Computed values

Task: estimate the r²SCAN result for a Ga atom (bonded to 4 O; 3.96 Å from the defect) at an O vacancy (charge 0; the missing O was bonded to 3 Ga; nearest metals Ga at 1.6 Å, Ga at 1.6 Å, Ga at 2.7 Å, Ga at 3.1 Å and Ga at 3.6 Å) in Ga₂O₃ (amorphous) (remark: not checked against measurements; a learned potential made the glass; with the core hole its sign may differ).
Answer: initial-state Ga 1s core-level binding energy shift relative to the Ga average in the defect-free film -0.20 eV and defect-induced initial-state shift in the Ga 1s binding energy of the same atom 0.08 eV

Task: estimate the r²SCAN result for a Ga atom (bonded to 4 O; 3.53 Å from the defect) at an O vacancy (charge +2; the missing O was bonded to 2 Ga and 1 Zn; nearest metals Ga at 1.8 Å, Zn at 2.4 Å, Ga at 2.5 Å, Ga at 3.2 Å and Ga at 3.5 Å) in a-GaZnO (Ga:Zn = 5:1) (remark: not checked against measurements; a learned potential made the glass; without the cell's charged background, about 0.2 eV higher per unit of positive charge; with the core hole its sign may differ).
Answer: initial-state Ga 1s core-level binding energy shift relative to the Ga average in the defect-free film 0.48 eV and defect-induced initial-state shift in the Ga 1s binding energy of the same atom -0.03 eV